Within r²SCAN, Ga7OsTa8F48 in P1 is found to have an atomic volume of 17.1 Å³/atom. Within r²SCAN, the (010) surface plane of orthorhombic MgCoSi2 in #63 (remark: on (010), with the saddle 0.17 eV below the gas) is found to have a kinetic barrier to dissociative adsorption of NH3 gas with the r2SCAN meta-GGA of 0.00 eV.